Computed values

With r2SCAN+rVV10, we obtain for CsK₂ZrCl₈ (cesium potassium zirconium chloride) in P2/m, monoclinic a volume of 28.1 Å³/atom.